First-principles data

HSE06 gives the (001) Ta<sub>4</sub>Mo surface in No. 139 (8.2 Å film) an electron work function of 3.93 eV.
HSE12s predicts that a neutral Pd-on-Te antisite in Pd7Te in Fm-3m (32-atom cell) has an average DOS within approximately ±0.4 eV of the Fermi level of 1.025 states/eV per atom.
r2SCAN gives the (11-20) NiAgCu<sub>2</sub> surface in No. 160 (7.9 Å film) an electron work function of 4.24 eV.
MACE-MPA-0 (machine-learned potential) predicts that Cu<sub>2</sub>RhAl<sub>3</sub> in No. 123 has a volume per atom of 13.2 Å³ per atom.
PBEsol predicts that a neutral Al-on-Cu antisite (Al<sub>Cu</sub>) in AgCuAl<sub>6</sub> in No. 225 (32-atom cell) has an average DOS within approximately ±0.4 eV of the Fermi level of 0.402 states/eV per atom.
PBEsol predicts that a neutral vacancy on the N sublattice (V<sub>N</sub>) (site 3 of 4) in ordered Sc<sub>0.625</sub>In<sub>0.375</sub>N in No. 47 (32-atom cell, from the pure elements) has a formation energy E<sub>f</sub> of 2.60 eV.
PBEsol gives the (100) beta-AgGaO<sub>2</sub> surface (10.9 Å film) a specific surface energy of 0.85 J/m2.
PBEsol predicts that the (110) Sc<sub>5</sub>ZrRh<sub>4</sub> surface in No. 123 (9.0 Å film) has an electron work function of 3.91 eV.
HSE06 predicts that TiMnSb in No. 129 (remark: doubtful: it includes the strain energy of another functional's geometry) has an E<sub>f</sub> of 0.18 eV atom⁻¹.
r2SCAN gives the (10-10) Pb<sub>3</sub>Sn<sub>3</sub>S<sub>2</sub>Se<sub>4</sub> surface in No. 164 (7.3 Å film) a specific surface energy of 0.28 J/m2.
PBEsol0 gives ordered Sr<sub>0.5</sub>Ca<sub>0.5</sub>TiN<sub>2</sub> in No. 99 a calculated largest spacing between adjacent energy levels near the Fermi level of 2.567 eV and a calculated energy separation between the highest filled and lowest empty states of 2.567 eV.
r2SCAN predicts that a neutral Ga vacancy (next to 2 P and 2 Sb) in InGa2P2Sb in Cm (36-atom cell) has a mean outward relaxation of the nearest neighbours around the defect of -0.247 Å and a maximum host-atom displacement of 0.442 Å.